GaIn₂Se₃ in C2/m; r2SCAN+D3(BJ); avg. distance from Ga to its 4 NNs: 2.507 angstrom; avg. distance from In to its 4 NNs: 2.661 angstrom